First-principles data

At the MACE-MPA-0 (machine-learned potential) level, Cd3SSeTe (Imm2, #44) (remark: without LO-TO splitting) shows a highest zone-center phonon of 229 cm-1. According to GGA-PBE, the (100) surface of LuNi2B2C (I4/mmm) (3.4 Å film) (remark: doubtful: it includes the strain energy of another functional's geometry) has a surface energy of 2.19 J/m2.